Computed values

According to EAM (force field), tetragonal Ti<sub>2</sub>W (I4/mmm) (+1.5% biaxial strain in the (001) plane) has a volume of 17.1 Å³/atom.
According to rSCAN, tetragonal Tl<sub>2</sub>ClBr (P4mm) (on the lattice of Cs2ClBr) has a computed smallest direct gap of 2.979 eV.
At the PBE+U level, orthorhombic Mn<sub>2</sub>Sr<sub>2</sub>BaO<sub>5</sub> (Immm) shows a net magnetic moment of 0.91 μB/atom.
According to GFN1-xTB (tight binding), tetragonal SnSi<sub>2</sub> (I4/mmm) has an energy relative to the Imm2 structure of 70.70 meV/atom.
According to PBE+D3(BJ), trigonal Be<sub>3</sub>CS (P3m1) has a static dielectric constant of 14.8.
According to LDA, MnCoAgSn (F-43m) (-1.6% uniaxial strain along [111]) has a net magnetic moment of 0.96 μB/atom.
At the r2SCAN level, monoclinic Co<sub>3</sub>Na<sub>3</sub>TeO<sub>8</sub> (C2/m) shows a net magnetic moment of 0.13 μB/atom.
According to rev-vdW-DF2, trigonal Mo<sub>4</sub>SeTe<sub>7</sub> (P3m1) (remark: doubtful) has a mean electron effective mass of 0.83 m_e.